DFT results

| Compound | Symmetry | Case | Method | Remark | Result |
|---|---|---|---|---|---|
| ScBiO2 | R-3m | - | MACE-MPA-0 (machine-learned potential) | - | shear modulus (Hill average) 48.83 GPa; Young's modulus (Hill average) 130.0 GPa; elastic constant C11 208.8 GPa; elastic constant C12 78.96 GPa; elastic constant C13 61.85 GPa; elastic constant C33 359.4 GPa |
| Ag3Pt2 | I4/mmm, #139 | on the lattice of Pt2Pd3 | MACE-MPA-0 (machine-learned potential) | - | shear modulus (Hill average) 64.46 GPa; Young's modulus (Hill average) 176.2 GPa; elastic constant C11 339.8 GPa; elastic constant C12 124.4 GPa; elastic constant C13 196.9 GPa; elastic constant C33 264.1 GPa |
| Sc2GeSe4 | Fd-3m, #227 | - | SevenNet-0 (machine-learned potential) | - | lowest optical phonon at the zone centre (negative if imaginary) 42.28 cm⁻¹ |
| In2TeSe | P3m1 | - | r2SCAN+D3(BJ) | - | volume 32.7 Å³ per atom |
| Cd6BeSe7 | R3, #146 | - | PET-OMAD-S+D3(BJ) (machine-learned potential) | - | elastic constant C44 14.78 GPa; Poisson's ratio (Hill average) 0.365; longitudinal speed of sound in a polycrystal 3.752 km/s; transverse speed of sound in a polycrystal 1.728 km/s; elastic Debye temperature 197.5 K |
| VWMoMn | F-43m | - | HSE06 | - | calculated band gap 0.00 eV |
| Au2KP | I-42d, #122 | - | B3LYP | - | calculated smallest direct gap 1.906 eV |
| PtNiGe2 | P21/m, #11 | - | PET-OMat-S (machine-learned potential) | - | formation energy -0.27 eV per atom |
| HfZrB4 | P6/mmm | -3% biaxial strain in the (10-10) plane | r2SCAN+D3(BJ)-ATM | - | density of states within about 0.2 eV of the Fermi level 0.095 states/eV per atom; energy relative to the unstrained cell 38.11 meV/atom; mean in-plane stress, positive in tension -21.46 GPa |
| C6H4S4 | P21/c, #14 | at 1.5 GPa | HISS | - | electron effective mass 1.13 electron masses |
| ZnCoCr3AlSe8 | R3m | - | r2SCAN | not the ground state | density 5.357 g/cm³; mean distance to the nearest neighbour 2.463 Å; lattice constant a 7.443 Å; lattice constant c 18.20 Å; mean distance from the Co site to its 4 nearest neighbours 2.421 Å |
| InHgCsF6 | P312, #149 | - | HSE06 | - | volume 21.9 Å³ per atom |
| Mo4WNb2 | Fmm2, #42 | +2.4% uniaxial strain along [010] | PBEsol | - | volume 16.1 Å³ per atom |
| HfCaN2 | P4/nmm, #129 | - | HLE17 | - | hole mass (harmonic mean over directions) 0.726 m_e |
| AuK4I2Cl | P-1, #2 | - | PBEsol | - | volume 38.4 Å³ per atom |
| AuCu3-type Sn3U | - | - | PBEsol | not the ground state | bulk modulus 82 GPa |
| molybdenum triselenide (MoSe3) | Cmcm, #63 | - | HSE06 | doubtful: it includes the strain energy of another functional's geometry | formation energy 0.03 eV per atom |
| ZnBa2SeO6 | Fm-3m, #225 | +2.4% uniaxial strain along [001] | PBEsol | - | volume 12.7 Å³ per atom |
| SnTiCa2O6 | Fm-3m, #225 | - | MACE-MPA-0 (machine-learned potential) | - | elastic constant C11 310.5 GPa; elastic constant C12 93.37 GPa; elastic constant C44 -316.1 GPa |
| B4Al2PSb5 | P3m1, #156 | - | PET-OMAD-S (machine-learned potential) | - | lowest optical phonon at the zone centre (negative if imaginary) 38.89 cm⁻¹ |
| Al2NP | R3m, #160 | at 8 GPa | HSE06 | - | calculated smallest direct gap 0.333 eV |
| BaSrY2O5 | P-1 | +1.5% biaxial strain in the (001) plane | r2SCAN | - | volume 17.0 Å³ per atom |
| VRu3 | I4/mmm | - | PET-OMat-S (machine-learned potential) | - | formation energy -0.05 eV per atom |
| PbLaCsF6 | P31c, #159 | P3 order with 100% unlike pairs | HSE06 | - | density 6.179 g/cm³; mean distance to the nearest neighbour 2.467 Å; lattice constant a 6.859 Å; lattice constant c 7.822 Å |